DFT results

Q: What does LDA give for Ni_Si in chalcopyrite cadmium silicon arsenide in I-42d, No. 122 (site fraction 1/10)?
A: The energy of substitution is 1.52 eV.

Task: estimate the r²SCAN result for Co_Cr (site 1 of 2) in Cr3C2 (chrome carbide) in Cmcm, No. 63 (site fraction 1/18).
Answer: energy of substitution 0.65 eV

Q: What does LDA give for Mg_Sn in SnGeSi10 in P3m1, No. 156 (site fraction 1/4) (remark: doubtful)?
A: The energy of substitution is 1.03 eV.

Task: estimate the SevenNet-0 (machine-learned potential) result for Sn substituting for Ti in Ti2C in I41/amd (1 in 16).
Answer: energy of substitution 1.53 eV

Task: estimate the r²SCAN result for Pb substituting for Cd in cinnabar-type CdTe in P3121 (1 in 12).
Answer: energy of substitution 0.44 eV

Task: estimate the optB88-vdW result for Sn_Fe in Fe2Al3Si in Fd-3m, No. 227 (site fraction 1/8) (remark: doubtful: it includes the strain energy of another functional's geometry).
Answer: energy of substitution 3.80 eV

Q: What does HSE06 give for Pt_Ir in Ca2La2Ir in P2/m, No. 10 (site fraction 1/6)?
A: The energy of substitution is -0.67 eV.

Q: What does SevenNet-l3i5 (machine-learned potential) give for B substituting for C in Mn3SnC in Pm-3m (1 in 7)?
A: The energy of substitution is 0.37 eV.

Task: estimate the HSE06 result for Hf_Zr (site 1 of 2) in ZrPdAs in P6_3/mmc, No. 194 (site fraction 1/16) (remark: doubtful: it includes the strain energy of another functional's geometry).
Answer: energy of substitution 0.50 eV

Q: What does r²SCAN give for Pb_Ge in γ-magnesium orthogermanate (site fraction 1/8)?
A: The energy of substitution is 3.23 eV.

Q: What does r²SCAN+D3(BJ)-ATM+SOC give for Si_Ga in ordered In0.75Ga0.25P0.5Sb0.5 in P1, No. 1 (site fraction 1/4) (remark: doubtful: it includes the strain energy of another functional's geometry)?
A: The energy of substitution is 1.28 eV.

Task: estimate the HSE06 result for Th-site Ba in ThRh₄B₄ in P4₂/nmc, No. 137 (on 1 of 4 sublattice sites).
Answer: energy of substitution 3.38 eV

Q: What does PBEsol give for Pt substituting for Si (site 1 of 2) in SiO2 in P-1 (1 in 12)?
A: The energy of substitution is 10.34 eV.

Q: What does PET-MAD-S 1.6 (machine-learned potential) give for Ta_Ti (14-fold site) in ordered TiNiCuIn0.5Al0.5 in P-4m2, No. 115 (site fraction 1/8)?
A: The energy of substitution is 0.89 eV.

Q: What does MACE-MPA-0+D3(BJ) (machine-learned potential) give for N substituting for S in BaIn2S2Se2 in Cccm (1 in 8)?
A: The energy of substitution is 3.14 eV.

Q: What does LDA give for Ni_Fe in YFe2SiP in I4mm, No. 107 (site fraction 1/10) (remark: doubtful: it includes the strain energy of another functional's geometry)?
A: The energy of substitution is 0.01 eV.